ωB97M-V//PBE0-D3(BJ) predicts that the gas-phase reaction Hf(SiMe3)(OMe)3 → Hf(OMe)3 + SiMe3 (remark: not checked against measurements) has a Gibbs energy of reaction at 700 K and 1 bar of 139 kJ/mol.

ωB97M-V//PBE0-D3(BJ) gives the gas-phase reaction W(CO)5(NH3) → W(CO)5 + NH3 (remark: this method missed its lab check) a Gibbs energy of reaction at 700 K and 1 bar of 38 kJ/mol.